Calculations on Ta in place of one Si atom 2.3 Å below the Mo/Si-terminated tetragonal MoSi2(110) surface with rev-vdW-DF2 (remark: this method missed its lab check on pure metals) yield a substitution energy (Ta taken from solid Ta, Si returned to solid Si) of 1.68 eV and a segregation energy (from the like site 4.5 Å deep, negative if this site is favored) of -0.44 eV.
With ωB97M(2) with measured sublimation enthalpies and rev-vdW-DF2's formation energy of the solid, we obtain for the reaction Ni(CH2CHCH2)2(g) + 11 AlH(CH3)2(g) → NiAl3(s) + 2 Al(CH2CHCH2)(CH3)2(g) + 6 Al(CH3)3(g) + 11/2 H2(g) (remark: the same calculation in ωB97M-V missed its lab check) a reaction enthalpy at 298 K of -5.81 eV.
With ωB97X-D3(BJ), we obtain for gaseous TeCl(OtBu)⁻ (doublet, anion of: (tert-butoxo)chlorotellurium) a zero-point energy of 3.421 eV.
With rev-vdW-DF2, we obtain for NiCl2* dissociation to NiCl* and Cl* on the Ni/Si-terminated NiSi(111) surface at a preadsorbed CH3 coverage of 5.2 nm⁻² (cell cross-section 1.16 nm^2) (remark: the barrier may be too high, as the path starts above the reactants' lowest state; the layer rearranges into a higher form than its reference, and a lower one may exist) a Ni-Cl distance in the transition state (breaking bond) of 3.15 Å, a magnitude of the transition state's imaginary frequency (rigid slab) of 71 cm-1, a net Bader charge on the adsorbate in the transition state of -1.30 e and a zero-point correction to the forward barrier of -0.01 eV.
Calculations on the reaction MoCl4* + Al* → MoCl3* + AlCl* on Mo(110) precovered with 14.3 Al per nm² (cell cross-section 1.12 nm^2) with harmonic transition-state theory on r2SCAN+rVV10//rev-vdW-DF2 (remark: the same calculation in rev-vdW-DF2 missed its lab check on clean surfaces' barriers; it may split as it lands; the barrier may be too low, as DFT didn't follow the whole path; may be too fast, as any rise to the separated fragments isn't counted) yield a log10 of the forward rate constant in s⁻¹ (200 °C, per site at unit coverages) of 4.9, a log10 of the forward rate constant in s⁻¹ (300 °C, per site at unit coverages) of 6.4 and a log10 of the forward rate constant in s⁻¹ (400 °C, per site at unit coverages) of 7.4.
With r²SCAN, we obtain for a potassium dopant on a cerium site in ceria (CeO2) (space group Fm-3m, no. 225) a Bader charge of the K atom (defect charge +1) of 0.84 e, a Bader charge of the K atom (defect charge -1) of 0.82 e and a Bader charge of the K atom (defect charge -3) of 0.80 e.
Calculations on HCOOH adsorbate on a bare m-HfO2(001) slab (coverage 0.95 per nm², reacted: split into CHO2 (on Hf) and H (on O), 1 O-H bond opened) with r2SCAN+rVV10 (remark: the surface is metastable, as it has a lower form; other products may be lower) yield a reactive adsorption energy from the gas (negative if exothermic) of -3.48 eV.
Calculations on the surface reaction ZrBr4* + AlH2* → AlH2Br* + ZrBr3* on an Al-terminated (110) slab of D0_23 ZrAl3 with rev-vdW-DF2 (remark: this method missed its lab check) yield an activation barrier from the separately adsorbed reactants of 0.42 eV.